Computed values

r2SCAN predicts that Li4Cs2AsSb [Pmm2, orthorhombic] has a formation energy of -0.71 eV/atom.